Calculated properties

Co3NiSi4Zr4 (I-42m), (001) biaxial strain, ε = +1.5% by SCAN+rVV10 -> calculated VBM–CBM gap 0.0 eV
chromium monophosphide (I41md), with the lattice vectors of VP by HSE06 -> calculated VBM–CBM gap 0.0 eV
FeMn2Pd2Pt (P4mm), +3% axial strain in the [110] direction by GGA-PBEsol (remark: not the ground state) -> calculated VBM–CBM gap 0.0 eV
RhSnTe (P21/c), pressure: 0.5 GPa by M05-2X -> calculated VBM–CBM gap 2.7 eV
AgGa2LaMg (I-4m2) by optB88-vdW -> calculated VBM–CBM gap 0.0 eV
ordered Mg0.25Hg0.75Se0.5Te0.5 (Cmm2) by TASK -> calculated VBM–CBM gap 0.9 eV
corundum-type Mg4Ta2O9 (P-3c1), +3% biaxial strain in the (11-20) plane by MS2 -> calculated VBM–CBM gap 4.5 eV
potassium metathiosilicate (C2/m) by HSE12s -> calculated VBM–CBM gap 3.8 eV
In6SrZn4 (P-6m2) by HISS -> calculated VBM–CBM gap 0.0 eV
C4HfSiZr2 (P3m1) by HSE06 -> calculated VBM–CBM gap 1.4 eV
C6H3Cl3 (C2/c), pressure: 1 GPa by rVV10 -> calculated VBM–CBM gap 3.3 eV
Al2BN2As (P3m1) by HSE06 -> calculated VBM–CBM gap 0.0 eV